Calculated properties

With transition-state theory on r²SCAN+rVV10, we obtain for the reaction Hf(OtBu)4 → Hf(OtBu)3* + OtBu* (Hf(OtBu)4 = tetrakis(tert-butoxo)hafnium) at a full inhibitor layer of pyridine (bound by pyridine → C5H4N* + ½ H2; 4.7 per nm²) on clean W(110) (1.48 nm² supercell, gas pressure 10 Pa) (remark: not checked against measurements; a structure isn't fully relaxed; from a constrained structure, not a true saddle; the inhibitors move aside, over an unknown barrier; with estimated vibrations) a log10 of the frequency factor for reaction of the adsorbed molecule in s⁻¹ at 250 °C of 9.8 and a log10 of the forward rate constant from the adsorbed state (s⁻¹) at 250 °C of -38.8.

Calculations on the reaction O-H* + Hf(NEtMe)4 → O-Hf(NEtMe)3* + HNEtMe (Hf(NEtMe)4 = tetrakis(ethylmethylamido)hafnium) at a full inhibitor layer of butylphosphonic acid (bound by BuPO3H2 + OH* → PC4H10O3* + H2O; 3.4 per nm²) on amorphous SiO2 with 4.1 OH per nm² (1.45 nm² cell, gas at 10 Pa) with transition-state theory on r²SCAN+rVV10 (remark: not checked against measurements; from a constrained structure, not a true saddle; one patch of a glass that a learned potential made; the slab has a lower form; with estimated vibrations) yield a log10 of the frequency factor for reaction of the adsorbed molecule in s⁻¹ at 250 °C of 8.7 and a log10 of the forward rate constant from the adsorbed state (s⁻¹) at 250 °C of -42.1.

With transition-state theory on r²SCAN+rVV10, we obtain for the reaction Mo(NtBu)2(NMe2)2 → Mo(NtBu)(NMe2)2* + NtBu* (Mo(NtBu)2(NMe2)2 = bis(tert-butylimido)bis(dimethylamido)molybdenum) on clean Ru(0001) (1.57 nm² supercell, gas pressure 10 Pa) (remark: this method missed its lab check on sticking probabilities; other bonds change too; with estimated vibrations) a log10 of the frequency factor for reaction of the adsorbed molecule in s⁻¹ at 250 °C of 14.0 and a log10 of the forward rate constant from the adsorbed state (s⁻¹) at 250 °C of 10.4.

Calculations on the reaction HfI4 → HfI3* + I* at a full inhibitor layer of acetylacetone (enol) (bound by Hacac → C5H7O2* + ½ H2; 2.7 per nm²) on bare Cu(111) (1.48 nm² cell, gas at 10 Pa) with transition-state theory on r²SCAN+rVV10 (remark: not checked against measurements; from a constrained structure, not a true saddle; the inhibitors move aside, over an unknown barrier; the rate leaves out the wait in a deeper state, so may be far too fast; the top may be a constrained point on the way into the layer; with estimated vibrations) yield a log10 of the frequency factor for reaction of the adsorbed molecule in s⁻¹ at 250 °C of 12.1 and a log10 of the forward rate constant from the adsorbed state (s⁻¹) at 250 °C of 10.0.

With transition-state theory on r²SCAN+rVV10, we obtain for the reaction Mo(C6H6)* + H2 → MoH(C6H6·H)* on amorphous Al₂O₃ surface with 7.2 OH groups per nm² after chemisorption of Mo(C₆H₆)₂ as Mo(C₆H₆)* with elimination of C₆H₆ (1.11 nm² supercell, gas pressure 10 Pa) (remark: not checked against measurements; a lower path may exist; one patch of a glass that a learned potential made; the precursor's own reaction is doubtful; the slab has a lower form; with estimated vibrations) a log10 of the frequency factor for reaction of the adsorbed molecule in s⁻¹ at 250 °C of 13.4 and a log10 of the forward rate constant from the adsorbed state (s⁻¹) at 250 °C of 2.8.

Calculations on the reaction N-[C4H8O]* + HfCp2Me2 → N-Hf(C5H5)2Me* + [C4H8O]Me* (HfCp2Me2 = bis(cyclopentadienyl)dimethylhafnium) at a full inhibitor layer of butanal (bound by butanal → C4H8O*; 0.9 per nm²) on amorphous Si3N4 with 4.3 NH2 and 4.3 NH per nm² (1.16 nm² cell, gas at 10 Pa) with transition-state theory on r²SCAN+rVV10 (remark: not checked against measurements; a structure isn't fully relaxed; from a constrained structure, not a true saddle; its edge-sharing tetrahedra may be unusually reactive; one patch of a glass that a learned potential made; the slab has a lower form; with estimated vibrations) yield a log10 of the frequency factor for reaction of the adsorbed molecule in s⁻¹ at 250 °C of 10.9 and a log10 of the forward rate constant from the adsorbed state (s⁻¹) at 250 °C of -33.2.

With transition-state theory on r²SCAN+rVV10, we obtain for the reaction Si-H* + AsH3 → Si-AsH2* + H2 on Si(100)-(2×1):H with one H per dimer atom (1.18 nm² supercell, gas pressure 10 Pa) (remark: this method missed its lab check on sticking probabilities; with estimated vibrations) a log10 of the frequency factor for reaction of the adsorbed molecule in s⁻¹ at 250 °C of 12.0 and a log10 of the forward rate constant from the adsorbed state (s⁻¹) at 250 °C of -6.7.

Calculations on the reaction MoOF4 → MoOF3* + F* at a full inhibitor layer of butanethiol (bound by BuSH → C4H9S* + ½ H2; 5.9 per nm²), less one molecule per cell, on clean Mo(110) (1.54 nm² supercell, gas pressure 10 Pa) with transition-state theory on r²SCAN+rVV10 (remark: not checked against measurements; from a constrained structure, not a true saddle; the adsorbed precursor is ionized, so this holds only at about one per cell; the inhibitors move aside, over an unknown barrier; the top may be a constrained point on the way into the layer; with estimated vibrations) yield a log10 of the frequency factor for reaction of the adsorbed molecule in s⁻¹ at 400 °C of 12.2 and a log10 of the forward rate constant from the adsorbed state (s⁻¹) at 400 °C of 9.4.

Calculations on the reaction Ru(tmm)(CO)3 → Ru(tmm)(CO)2* + CO (Ru(tmm)(CO)3 = tricarbonyl(trimethylenemethane)ruthenium) on wurtzite CoO(0001) with 5.7 bridging OH per nm² (a model of cobalt's native oxide) (1.40 nm² cell, gas at 10 Pa) with transition-state theory on r²SCAN+rVV10 (remark: this method missed its lab check on sticking probabilities; a lower path may exist) yield a log10 of the frequency factor for reaction of the adsorbed molecule in s⁻¹ at 250 °C of 12.6 and a log10 of the forward rate constant from the adsorbed state (s⁻¹) at 250 °C of -0.4.

Calculations on the reaction Mo(cht)(CO)3 → MoC10H8O3* (in which its C bonds to the surface's N; Mo(cht)(CO)3 = tricarbonyl(cycloheptatriene)molybdenum) on bare TiN(100) (1.16 nm² cell, gas at 10 Pa) with transition-state theory on r²SCAN+rVV10 (remark: this method missed its lab check on sticking probabilities; the adsorbed molecule has a nearly broken bond; with estimated vibrations) yield a log10 of the frequency factor for reaction of the adsorbed molecule in s⁻¹ at 250 °C of 12.5 and a log10 of the forward rate constant from the adsorbed state (s⁻¹) at 250 °C of 0.2.

With transition-state theory on r²SCAN+rVV10, we obtain for the reaction HfCp(OMe)3 → Hf(C5H5)(OMe)2* + OMe* (HfCp(OMe)3 = (cyclopentadienyl)trimethoxohafnium) on amorphous WO₃ surface bearing 4.1 OH groups per square nanometer, a model of the native oxide on W metal (1.46 nm² supercell, gas pressure 10 Pa) (remark: this method missed its lab check on sticking probabilities; a lower path may exist; a structure isn't fully relaxed; one patch of a glass that a learned potential made; other bonds change too; the adsorbed molecule has a nearly broken bond; with estimated vibrations) a log10 of the frequency factor for reaction of the adsorbed molecule in s⁻¹ at 250 °C of 13.1 and a log10 of the forward rate constant from the adsorbed state (s⁻¹) at 250 °C of 8.4.

Calculations on the reaction MoCl5 → MoCl4* + Cl* at a full inhibitor layer of aniline (bound by aniline + OH* → C6H6N* + H2O; 2.7 per nm²) on amorphous MoO3 with 4.1 OH per nm² (a model of molybdenum's native oxide) (1.46 nm² cell, gas at 10 Pa) with transition-state theory on r²SCAN+rVV10 (remark: not checked against measurements; a structure isn't fully relaxed; from a constrained structure, not a true saddle; one patch of a glass that a learned potential made; with estimated vibrations) yield a log10 of the frequency factor for reaction of the adsorbed molecule in s⁻¹ at 400 °C of 13.2 and a log10 of the forward rate constant from the adsorbed state (s⁻¹) at 400 °C of 10.7.

With transition-state theory on r²SCAN+rVV10, we obtain for the reaction O-H* + HfCp(NMe2)3 → O-Hf(C5H5)(NMe2)2* + HNMe2 (HfCp(NMe2)3 = (cyclopentadienyl)tris(dimethylamido)hafnium) at a full inhibitor layer of butyl(dimethylamino)dimethylsilane (bound by SiMe2(nBu)(NMe2) + H* → SiC6H15* + C2H7N; 2.5 per nm²) on amorphous HfO₂ surface with an OH density of 6.7 nm⁻² (1.19 nm² supercell, gas pressure 10 Pa) (remark: not checked against measurements; from a constrained structure, not a true saddle; one patch of a glass that a learned potential made; with estimated vibrations) a log10 of the frequency factor for reaction of the adsorbed molecule in s⁻¹ at 250 °C of 8.1 and a log10 of the forward rate constant from the adsorbed state (s⁻¹) at 250 °C of -52.5.

With transition-state theory on r²SCAN+rVV10, we obtain for the reaction O-[C5H13O2Si]* + HfCl4 → O-HfCl3* + [C5H13O2Si]Cl* at a full inhibitor layer of trimethoxy(propyl)silane (bound by Si(nPr)(OMe)3 + H* → SiC5H13O2* + CH4O; 2.0 per nm²) on amorphous TiO₂ surface with an OH density of 4.1 nm⁻² (1.46 nm² supercell, gas pressure 10 Pa) (remark: not checked against measurements; from a constrained structure, not a true saddle; one patch of a glass that a learned potential made; the top may be a constrained point on the way into the layer; with estimated vibrations) a log10 of the frequency factor for reaction of the adsorbed molecule in s⁻¹ at 250 °C of 14.1 and a log10 of the forward rate constant from the adsorbed state (s⁻¹) at 250 °C of 3.8.

Calculations on the reaction [C4H9S]* + Ru(tmm)(CO)3 → [C4H9S]Ru(tmm)(CO)2* + CO (Ru(tmm)(CO)3 = tricarbonyl(trimethylenemethane)ruthenium) at a full inhibitor layer of butanethiol (bound by BuSH → C4H9S* + ½ H2; 5.4 per nm²) on clean Pt(111) (1.67 nm² supercell, gas pressure 10 Pa) with transition-state theory on r²SCAN+rVV10 (remark: not checked against measurements; from a constrained structure, not a true saddle; with estimated vibrations) yield a log10 of the frequency factor for reaction of the adsorbed molecule in s⁻¹ at 250 °C of 11.8 and a log10 of the forward rate constant from the adsorbed state (s⁻¹) at 250 °C of -35.6.

Calculations on the reaction [C2H3O2]* + MoCl5 → Cl* + [C2H3O2]MoCl4* at a full inhibitor layer of acetic acid (bound by AcOH + OH* → C2H3O2* + H2O; 4.5 per nm²), less one molecule per cell, on hydroxylated monoclinic ZrO2(-111), with 4.5 bridging OH per nm² (1.33 nm² cell, gas at 10 Pa) with transition-state theory on r²SCAN+rVV10 (remark: not checked against measurements; from a constrained structure, not a true saddle; the true top may be higher; with estimated vibrations) yield a log10 of the frequency factor for reaction of the adsorbed molecule in s⁻¹ at 400 °C of 13.2 and a log10 of the forward rate constant from the adsorbed state (s⁻¹) at 400 °C of 12.9.

With transition-state theory on r²SCAN+rVV10, we obtain for the reaction SiHCl3 → SiHCl2* + Cl* (opening one of the surface's Si-Ge bonds) on Cl/Si₀.₅Ge₀.₅(100)-(2×1) (two Cl per dimer, one on each atom) (1.22 nm² supercell, gas pressure 10 Pa) (remark: this method missed its lab check on sticking probabilities; a lower path may exist; one random arrangement of the alloy; with estimated vibrations) a log10 of the frequency factor for reaction of the adsorbed molecule in s⁻¹ at 250 °C of 11.6 and a log10 of the forward rate constant from the adsorbed state (s⁻¹) at 250 °C of -14.6.

Calculations on the reaction [C2H3O2]* + HfCl4 → Cl* + [C2H3O2]HfCl3* at a full inhibitor layer of acetic acid (bound by AcOH + OH* → C2H3O2* + H2O; 3.9 per nm²), less one molecule per cell, on amorphous Ta₂O₅ surface with an OH density of 4.7 nm⁻² (1.27 nm² supercell, gas pressure 10 Pa) with transition-state theory on r²SCAN+rVV10 (remark: not checked against measurements; from a constrained structure, not a true saddle; one patch of a glass that a learned potential made; the slab has a lower form; with estimated vibrations) yield a log10 of the frequency factor for reaction of the adsorbed molecule in s⁻¹ at 250 °C of 13.1 and a log10 of the forward rate constant from the adsorbed state (s⁻¹) at 250 °C of 11.1.

Calculations on the reaction Ru(tmm)(CO)3 → Ru(tmm)(CO)2* + CO* (Ru(tmm)(CO)3 = tricarbonyl(trimethylenemethane)ruthenium) at a full inhibitor layer of pyridine (bound by pyridine → C5H4N* + H*; 3.8 per nm²), less one molecule per cell, on bare C54 TiSi₂(001) surface (1.57 nm² supercell, gas pressure 10 Pa) with transition-state theory on r²SCAN+rVV10 (remark: not checked against measurements; from a constrained structure, not a true saddle; the slab has a lower form; the top may be a constrained point on the way into the layer; with estimated vibrations) yield a log10 of the frequency factor for reaction of the adsorbed molecule in s⁻¹ at 250 °C of 11.4 and a log10 of the forward rate constant from the adsorbed state (s⁻¹) at 250 °C of -13.2.